First-principles data

trigonal Ba1 Bi2 O6 [P-31m] by r2SCAN, harmonic => lowest Γ-point optical phonon frequency (r2SCAN, negative if imaginary) 86 cm-1, r2SCAN frequency of the highest-lying Γ phonon before the LO-TO correction 574 cm-1, lowest phonon frequency at cell-doubling wave vectors from r2SCAN (negative values denote imaginary modes) 26 cm-1, max. imag. phonon freq. (r2SCAN, listed as negative, 0 if none) 0 cm-1, max. phonon freq. (r2SCAN) 585 cm-1, avg. phonon freq. (DFT, r2SCAN) 304 cm-1